Computed values

We ran r2SCAN+rVV10 on rev-vdW-DF2 geometries on an ordered monolayer of the carboxylic acid C19H38O2 (R-COOH → RCOO* + H*, R = octadecyl, H* on a surface anion) on (001) face of bare monoclinic ZrO2 (2.48 × 10¹⁴ molecules/cm², 2 per cell) (remark: this kind of calculation missed its lab check; such changes were mostly too negative; the surface may rebuild to a lower form; includes a rearrangement of the surface) and found that its ΔWF upon coating (vacuum-level offset, band bending not included) is -1.27 eV.

We ran r²SCAN on the P-4m2 phase of InAlP2 with beryllium substituted for 3.12% of its indium atoms (3.4×10²⁰ dopants per cm³) (ordered alloy, neutral dopants in a periodic supercell, undoped r2SCAN lattice parameters, without SOC) (remark: not checked against measurements) and found that its ΔE_VBM (doped minus undoped, host cores aligned) is 0.026 eV, its retained spectral weight at the valence band maximum (VBM) is 99 %, its fraction of the valence band edge state on beryllium is 0.3 %, its doping-induced conduction band edge shift (aligned at the host cores) is 0.031 eV, its spectral weight retained by the conduction band edge is 99 % and its beryllium character of the conduction band edge is 0.5 %.

We ran one-shot HSE06 on r2SCAN+rVV10 orbitals and geometries on a freestanding (11-20)-oriented film of wurtzite ZnO (P63mc, 10 cation layers thick) (surface oxygen replaced by chlorine (2 Cl per O), 1 O exchanged per side per 29 Å²) (remark: not checked against measurements) and found that its surface formation energy (mean of both faces, relative to the crystal and free HCl and H2O at 0 K) is 0.07 J/m2, its energy relative to the bulk wurtzite (P63mc) phase and free HCl and H2O at 0 K is 13.6 meV per cation, its surface reaction energy for HCl on the bare film, per O swapped for 2 Cl with H2O eliminated (negative if downhill) is -1.752 eV and its ΔIP vs. bare film (bulk VBM reference, mean of both surfaces) is 0.28 eV.

We ran r2SCAN ΔSCF on r2SCAN+rVV10 geometries on a W atom (in Cl3H3N2W; bonded to N and 3 Cl, and to N of the surface) of the adsorbed product of the step N-WCl4* + N2H4 → N-WCl3(NHNH2)* + HCl (earlier: WCl5 binds at N-H and loses Cl as HCl) on β-Si3N4(0001) surface with 6.0 NH2 and 6.0 NH groups per nm² (adsorbate coverage of 0.67 per nm²) (remark: not checked against measurements; the product may have lower forms; about the mean of a spin-split line; less sure for a transition metal in a compound) and found that its tungsten 4f7/2 core-electron binding energy shift (ΔCEBE) from W bonded to 6 F in gaseous WF6 is -8.79 eV, its W 4f7/2 BE shift, initial-state part (reference: W bonded to 6 F in gas-phase WF6) is -6.53 eV and its W 4f7/2 BE shift due to final-state effects, referenced to W with 6 bonded F neighbors in WF6 vapor is -2.26 eV.

When gaseous HfF3(NH2) (name: amidotrifluorohafnium) is calculated with binary-encounter-Bethe (BEB) theory on G0W0 levels//ωB97X-D3(BJ) (remark: not checked against measurements), the 100 eV total electron ionisation (EI) cross-section is 9.92 Å², the 200 eV total electron ionisation (EI) cross-section is 8.78 Å², the 500 eV total electron ionisation (EI) cross-section is 5.64 Å² and the 1000 eV total electron ionisation (EI) cross-section is 3.55 Å².

We ran HSE06//r2SCAN+rVV10 on the reaction HBr(g) → Br(surface) + 1/2 H2(g) on Br-adsorbed InP(110) (θ = 8.2 Br/nm², initially adsorbate-free surface) (surface area of 1.47 nm² per cell) (remark: r2SCAN+rVV10 missed its lab check on metals; a rebuilt layer, which a real surface needn't reach) and found that its mean energy change of the reaction on going from zero to this coverage is -0.71 eV.

We ran r2SCAN+rVV10 on the band of the bend of OH bonded to Si (mixed with the motion of the slab's own bonds; the 2nd highest in wavenumber of 3 such; one mode per cell) at the reacting site after the step O-H* + O-MoCl4* → (O)2MoCl3* + HCl (earlier: MoCl5 binds at O-H and loses Cl as HCl) on a-SiO2 (4.1 OH/nm²) (in-plane cell area of 1.5 nm²) (remark: such values missed their lab check in r2SCAN+rVV10; one small patch, and a learned potential made the glass; the product may have lower forms) and found that its harmonic normal-mode frequency is 867 cm⁻¹.

We ran r²SCAN on a Co atom occupying a Ti lattice site (CoTi) in anatase titanium dioxide (M_tot = 3 μ_B at q = +2, M_tot = 2 μ_B at q = +1, metastable state at q = +2) (remark: the same atoms are lower as another defect; from an extrapolated curve; such values missed their lab check) and found that its reorganisation energy λ for q = +2, starting at the q = +1 equilibrium geometry is 0.59 eV and its HR factor, q = +2, starting at the q = +1 geometry is 13.

We ran r²SCAN on an O atom (bonded to 4 In; 3.78 Å from the defect) at an O vacancy (charge 0; the missing O was bonded to 3 In; nearest metals In at 1.6 Å, In at 1.8 Å, In at 2.3 Å, Ga at 3.6 Å and In at 3.8 Å) in In-Ga-O in the amorphous phase (In:Ga at. ratio 3:1) (remark: not checked against measurements; a learned potential made the glass; with the core hole its sign may differ) and found that its O 1s binding energy shift without final-state effects, relative to the O average in the defect-free film is 0.10 eV and its defect-induced initial-state shift in the O 1s binding energy of the same atom is 0.06 eV.

When a Si dangling bond (backed by three Si, a centre of the Pb family) near the interface of SiO2 on a Si(110) substrate (0.9 Å into the Si from interface 1, total charge 0, reaction: Si• + H2S → Si-SH + H) is calculated with r²SCAN (remark: one path at one site in one model; the bonds that change differ from those named; the released atom ends up bonded, not free; the products have a lower arrangement; only H's modes are counted, with one too many at the saddle; not checked against measurements), the ΔE_ZPE‡ (forward, H) is -0.114 eV, the zero-point energy contribution to the forward reaction barrier for deuterium is -0.080 eV, the zero-point contribution to the barrier of the back reaction with hydrogen is -0.098 eV, the zero-point shift of the backward barrier, ²H is -0.070 eV, the ΔZPE of reaction for H is -0.015 eV and the zero-point energy correction to the reaction energy, with deuterium is -0.011 eV.

We ran PBEsol on HSE06 geometries on the Al-N pair (AlZr–NO) in HfZrO4 (HZO) (Pc) (polar orthorhombic phase, Hf and Zr in alternate (001) planes, charge +1, spin 1/2, on the O site with 1 Hf and 2 Zr at a mean 2.11 Å, about C1 symmetry, nucleus: Zr with 7 O at 2.09 to 2.31 Å, 3.13 Å from the atom with the most spin) and found that its ⁹¹Zr quadrupole coupling constant CQ is 23.5 MHz and its spin-up minus spin-down electron count in the atom's Voronoi cell is 0.010 electrons.

We ran r²SCAN on an O atom (bonded to 2 Ga and 1 Zn; 3.38 Å from the defect) at interstitial H (charge -1; as a hydroxyl; nearest metals Zn at 2.3 Å, Ga at 2.4 Å, Zn at 2.9 Å, Ga at 2.9 Å and Ga at 3.1 Å) in Ga-Zn-O in the amorphous phase (Ga:Zn at. ratio 2:1) (remark: such values missed their lab check; a learned potential made the glass; metals trap two of the electrons; includes a lasting rearrangement of the glass) and found that its ¹⁷O C_Q is 5.29 MHz and its asymmetry parameter η of the electric field gradient tensor is 0.80.

When a Ga atom (bonded to 5 O; 2.95 Å from the defect) at interstitial H (charge -1; as a hydroxyl; nearest metals In at 2.4 Å, In at 2.5 Å, In at 2.5 Å, In at 2.6 Å and Ga at 3.0 Å) in In-Ga-O in the amorphous phase (In:Ga at. ratio 2:1) is calculated with HSE06 on r2SCAN geometries (remark: such values missed their lab check; a learned potential made the glass; metals trap two of the electrons, and in HSE06 such forms are almost never as stable as charge +1; includes a lasting rearrangement of the glass), the ⁷¹Ga C_Q is 11.6 MHz.

When the band of the Al-N stretch of NH2 bonded to Al (mixed with the motion of the slab's own bonds; 5 modes per cell) at the reacting site before the step N-H* + N-Hf(NH2)3* → (N)2Hf(NH2)2* + NH3 (earlier: HfCl4 binds at N-H and loses Cl as HCl, then NH3 replaces the grafted group's Cl with NH2, releasing HCl (three times)) on (10-10) face of AlN whose topmost Al atoms each carry one NH2 and whose topmost N atoms each carry one H (in-plane cell area of 0.9 nm²) is calculated with PBEsol (remark: not checked against measurements; another conformer than in r2SCAN+rVV10), the infrared band strength per cell for out-of-plane polarisation is 46 km/mol.

We ran HSE06 (partly with r2SCAN force constants) + T-matrix and Boltzmann transport on a C atom occupying an O lattice site (CO) in alpha-alumina (R-3c) (defect conc. 1E20/cm³, zero charge, 2 unpaired e⁻, directional avg.) (remark: the same calculation in r2SCAN missed its lab check; leaves out scattering by the defect's spin or reorientation) and found that its thermal conductivity (lattice part, 200 K) is 65.2 W/m·K, its thermal conductivity (lattice part, 400 K) is 24.5 W/m·K and its thermal conductivity (lattice part, 600 K) is 15.8 W/m·K.

We ran B3LYP-D4/C-PCM with no outer waters on the WF4(OH)2²⁻ ion in water solution (octahedrally coordinated, triplet spin state) and found that its O–H bond length of the H with the most positive partial charge is 0.971 Å, its vibrational ZPE is 85.1 kJ/mol and its number of atoms directly bonded to the tungsten atom is 6.

We ran RPBE ΔSCF on r2SCAN+rVV10 geometries on a surface Ta atom (bonded to 4 N, and to O of the adsorbate; 0.1 Å below the adsorbate-free surface's top heavy atom) beside adsorbed atomic O on clean, distorted cubic TaN(100) surface (adsorbate coverage of 0.65 per nm²) (remark: its lab check passed, but had no case like this; the thin slab distorts; the surface is metastable, as it has a lower form; a lower magnetic state wasn't used; the slab is probably too thin, so it may be 0.4 eV off; its calibration, in a metal, may not carry over; a bond of the surface opens) and found that its EB(Ta 4f7/2) (EF = 0, calibrated to one experimental line) is 23.94 eV.

We ran LAK ΔSCF on r2SCAN geometries on a Zn atom (neighbours O at 1.87, 1.90, 1.97 and 2.29 Å; nearest metal Ga at 2.91 Å) in amorphous In-Ga-Zn oxide (In:Ga:Zn = 1:3:6) (defect-free, quenched sample 5) (remark: not checked against measurements; a learned potential made the glass) and found that its Zn 2p binding energy relative to the average for zinc in the defect-free film is 0.46 eV.

We ran ωB97M-V//ωB97X-D3(BJ) on the gas-phase ion-pair formation e⁻ + Zr(OMe)3(OSiMe3) → Zr(OMe)2(OSiMe3)⁺ (rearranged) + OCH3⁻ + e⁻ (remark: not checked against measurements) and found that its thermochemical threshold at 0 K is 9.04 eV.

When the bimolecular gas-phase abstraction step F + RhH(CO)4 → Rh(CO)4 + HF is calculated with r2SCAN-D4//ωB97X-D3(BJ) (remark: the same calculation in ωB97M-V missed its lab check on activation energies), the ΔH‡(298 K) relative to separated reactants on the doublet surface is -123.6 kJ/mol.

When an interstitial Ta atom (Ta_i) in GaAs (gallium arsenide) (net spin moment: 2 μB for charge +1, 1 μB for charge 0) is calculated with r2SCAN + one-dimensional multiphonon theory with HSE06 coupling (remark: the carrier changes its orbital on the way; one charge would lose its carrier to a band; other routes probably dominate; depends on where the coupling is taken; such values missed their lab check badly, and real capture can be far faster), the σn(T = 300 K) for direct multiphonon capture of an electron at a defect of charge +1 is 1.5e-19 cm².

When a Ga atom (bonded to 4 O; 3.57 Å from the defect) at an O vacancy holding two H (charge +2; as one H on metal and a hydroxyl; the missing O was bonded to 1 Ga and 3 Zn; nearest metals Zn at 1.8 Å, Zn at 1.9 Å, Ga at 2.2 Å, Zn at 2.9 Å and Ga at 3.3 Å) in amorphous In-Ga-Zn oxide (In:Ga:Zn = 1:3:2) is calculated with r²SCAN (remark: not checked against measurements; a learned potential made the glass; without the cell's charged background, about 0.2 eV higher per unit of positive charge; with the core hole its sign may differ), the Ga 1s binding energy shift without final-state effects, relative to the Ga average in the defect-free film is 0.29 eV and the defect-induced initial-state shift in the Ga 1s binding energy of the same atom is 0.17 eV.

We ran r2SCAN+rVV10 on the band of the wag of CH2 bonded to two C (one mode per cell) at the reacting site after the step O-H* + Si(nPr)Cl3 → O-Si(nPr)Cl2* + HCl on hydroxyl-terminated monoclinic HfO2(-111) with 2.3 terminal and 2.3 bridged OH per nm² (in-plane cell area of 1.3 nm²) (remark: not checked against measurements; the product may have lower forms) and found that its infrared band strength per cell for out-of-plane polarisation is 1.8 km/mol.

We ran detailed balance with unit sticking on r2SCAN+rVV10//rev-vdW-DF2 on surface-bound SiI3N(CH3)2 on (210)-oriented HfSi (silicon termination, axial lengths b < c < a) (remark: the same calculation in rev-vdW-DF2 missed its lab check on binding energies; an adsorbate has partly split; some starts fell apart, so it may be short-lived) and found that its log10 of the rate constant for desorption in s⁻¹ at 200 °C is -8.0, its log10 of the rate constant for desorption in s⁻¹ at 300 °C is -3.6 and its log10 of the rate constant for desorption in s⁻¹ at 400 °C is -0.5.

When a Zn atom (neighbours O at 1.88, 1.98 and 2.08 Å; H at 1.60 Å; nearest metal Zn at 2.58 Å; 1.6 Å from the defect) at interstitial H (charge -1; as H on metal; nearest metals Zn at 1.6 Å, Zn at 1.7 Å, Zn at 3.2 Å, Zn at 3.2 Å and Zn at 3.2 Å) in In-Zn-O in the amorphous phase (In:Zn at. ratio 1:2) is calculated with LAK ΔSCF on r2SCAN geometries (remark: not checked against measurements; a learned potential made the glass; usually not the lowest form at this charge; without the cell's charged background, about 0.2 eV higher per unit of positive charge), the Zn 2p binding energy relative to the average for zinc in the defect-free film is 0.10 eV.

We ran DD-RSH-CAM on Pb on Al's site in InAl7N8 (Cm) (an ordered alloy, on the 2a site with 4 N neighbours at a mean 1.91 Å) and found that its d_min(Pb–N), q = +1 is 2.11 Å, its lead displacement from the lattice site in the +1 charge state is 0.01 Å, its d_min(Pb–N), q = 0 is 2.21 Å, its lead displacement from the lattice site in the 0 charge state is 0.06 Å, its d_min(Pb–N), q = -1 is 2.26 Å and its lead displacement from the lattice site in the -1 charge state is 0.14 Å.

When an O atom (neighbours In at 2.03 Å (which has 6 O), In at 2.05 Å (6 O), In at 2.10 Å (6 O)) in amorphous mixed oxide of indium, gallium and zinc in the atomic proportions 3:1:1 (defect-free quenched configuration #8, spectral broadening 1 eV, measured ZnO peak used as the energy calibration standard) is calculated with LAK with a full core hole on r2SCAN geometries (remark: such values missed their lab check; a learned potential made the glass), the O K-edge onset energy (σ = 0.25 Mb) is 531.44 eV, the E_centroid (O K-edge XAS, 528–548 eV) is 538.53 eV, the position of the 1st of 4 absorption peaks at the O K edge is 532.9 eV, the O K-edge photoabsorption peak location (no. 2 of 4) is 535.0 eV, the E_peak (O K-edge absorption, peak 3 of 4) is 538.1 eV and the O K-edge XAS peak position (4th of 4 peaks) is 540.5 eV.

We ran PBE0-D3(BJ)//ωB97X-D3(BJ) on the bimolecular gas-phase abstraction step H + CoH(PF3)4 → Co(PF3)4 + H2 (remark: the same calculation in ωB97M-V missed its lab check on transition metals' reaction enthalpies) and found that its H(products) − H(reactants) at 298 K is -142.5 kJ/mol.

When Ca on Al's site in Ga3AlP4 (P-43m) (an ordered alloy) is calculated with r²SCAN, the d_min(Ca–P), q = 0 is 2.67 Å, the calcium displacement from the lattice site in the 0 charge state is 0.32 Å, the d_min(Ca–P), q = -1 is 2.66 Å and the calcium displacement from the lattice site in the -1 charge state is 0.04 Å.

We ran harmonic transition-state theory on RPBE//rev-vdW-DF2 on WO(C2H5)F3* → WO(C2H4)F3* + H* on W(110) and found that its 200 °C forward rate constant, log10(k/s⁻¹) is 6.2, its 300 °C forward rate constant, log10(k/s⁻¹) is 7.4, its 400 °C forward rate constant, log10(k/s⁻¹) is 8.2 and its common logarithm of the rate constant of the back reaction in s⁻¹ per site, at 300 °C and unit coverages is 0.0.

We ran binary-encounter-Bethe (BEB) theory on Hartree-Fock orbitals with an ωB97M-V threshold on gaseous Mo(NCMe)2 (name: bis(acetonitrile)molybdenum) (remark: not checked against measurements) and found that its 50 eV total electron ionisation (EI) cross-section is 16.3 Å², its 70 eV total electron ionisation (EI) cross-section is 17.3 Å², its 100 eV total electron ionisation (EI) cross-section is 17.0 Å² and its 200 eV total electron ionisation (EI) cross-section is 13.7 Å².

When a single Co adatom on one pseudomorphic layer of Rh grown on Ir(111) is calculated with RPBE (remark: the same calculation in r2SCAN+rVV10 missed its lab check on metal adatoms; the added element's arrangement is assumed), the adsorption energy relative to the free atom (negative = bound) is -3.183 eV.